When TiAg₂Fr₂Te₄ (C222) is calculated with PET-MAD-S 1.6+D3(BJ) (machine-learned potential), the atomic volume is 36.2 Å^3/atom.
When Ag₃Ca₂ (P3̄m1) is calculated with HISS, the electronic DOS in a window of about ±0.2 eV centered on the Fermi energy is 0.434 states/eV per atom.